Calculated properties

* Li₃NbO₄ (space group I4̄3m), W-on-Nb substitution (W(Nb)): r²SCAN with HSE06 band edges emission FWHM at 300 K for hole capture in charge state 0 0.73 eV
* Ca₂Zr₃O₈ (space group C2/m), Nb-on-Zr substitution (Nb(Zr)), site 4h at 0 0.26 0.5: r²SCAN with HSE06 band edges emission FWHM at 300 K for hole capture in charge state 0 0.73 eV
* tetragonal Sr₂MgWO₆, W antisite on the Mg site (W(Mg)): r²SCAN with HSE06 band edges emission FWHM at 300 K for hole capture in charge state +1 0.58 eV
* Bi2(SO4)(TeO3)2 (space group C2/c), C on O's site, site 8f at 0.2 0.39 0.01: r²SCAN with HSE06 band edges (remark: further charges may be stable) emission FWHM at 300 K for hole capture in charge state -2 0.60 eV
* zircon-type YVO₄, vanadium antisite on the Y site: r²SCAN with HSE06 band edges full width at half maximum of the emission band at 300 K for electron capture at charge +1 0.61 eV
* La₂W₂O₉ (space group P1̄), W antisite on the La site (W(La)), site 2i at 0.12 0.41 0.27: r²SCAN with HSE06 band edges emission FWHM at 300 K for hole capture in charge state +2 0.71 eV
* Bi₆Ti₃TeO₁₈ (space group P1), Sn-on-Bi substitution (Sn(Bi)), site 1a at 0 0 0: r²SCAN with HSE06 band edges full width at half maximum of the emission band at 300 K for electron capture at charge 0 0.66 eV
* Sr2BiV3O11 (space group P-1), V on Bi's site: r²SCAN with HSE06 band edges (remark: further charges may be stable) emission FWHM at 300 K for hole capture in charge state 0 0.63 eV
* YB₃O₆ (space group Ibam), vanadium-on-Y substitution: r²SCAN with HSE06 band edges emission FWHM at 300 K for hole capture in charge state -1 0.76 eV
* ilmenite-type MgGeO3 (space group R-3), interstitial O: r²SCAN with HSE06 band edges (remark: further charges may be stable) full width at half maximum of the emission band at 300 K for electron capture at charge +1 0.80 eV
* monoclinic Ba₂BiTaO₆, Bi antisite on the Ba site (Bi(Ba)): r²SCAN with HSE06 band edges (remark: further charges may be stable; The perfect crystal gains by a distortion that a defect or a carrier set off in another calculation, so it is probably unstable at 0 K, and these numbers are for the undistorted form) full width at half maximum of the emission band at 300 K for electron capture at charge -2 0.54 eV
* Sc₃Ga₅O₁₂ (space group Ia3̄d), vacancy on the O sublattice (V(O)): r²SCAN with HSE06 band edges (remark: further charges may be stable) emission FWHM at 300 K for hole capture in charge state 0 0.68 eV
* InNbO₄ (space group P2/c), Nb self-interstitial (Nbᵢ): r²SCAN with HSE06 band edges emission FWHM at 300 K for hole capture in charge state +4 0.70 eV
* ZnZrNb₂O₈ (space group P2), vanadium-on-Zr substitution: r²SCAN with HSE06 band edges emission FWHM at 300 K for hole capture in charge state 0 0.62 eV
* beta-BiNbO₄, Nb self-interstitial (Nbᵢ): r²SCAN with HSE06 band edges (remark: further charges may be stable) emission FWHM at 300 K for hole capture in charge state +4 0.58 eV
* fergusonite LaNbO4 (space group C2/c), interstitial Nb: r²SCAN with HSE06 band edges full width at half maximum of the emission band at 300 K for electron capture at charge +5 0.60 eV
* Bi10Mo3O24 (space group C2), C on O's site, site 4c at 0.18 0.14 0.84: r²SCAN with HSE06 band edges (remark: further charges may be stable) full width at half maximum of the emission band at 300 K for electron capture at charge -1 0.54 eV
* BaV₂TeO₈ (space group P2₁/c), vanadium antisite on the Te site: r²SCAN with HSE06 band edges full width at half maximum of the emission band at 300 K for electron capture at charge +1 0.61 eV
* ferroelectric orthorhombic ZrO₂, Ru-on-Zr substitution (Ru(Zr)): r²SCAN with HSE06 band edges emission FWHM at 300 K for hole capture in charge state -1 0.58 eV
* Ca₄NiO₆ (space group R3̄c), vacancy on the O sublattice (V(O)): r²SCAN with HSE06 band edges emission FWHM at 300 K for hole capture in charge state 0 0.53 eV